DFT results

Nb5S2 [I4/mmm]; vdW-DF3-opt1; cell volume per atom 16.8 Å^3/atom
Ta₅Mn₃ [P4/mmm], +0.75% uniaxial deformation along [001]; MACE-MPA-0 (machine-learned potential); cell volume per atom 15.4 Å^3/atom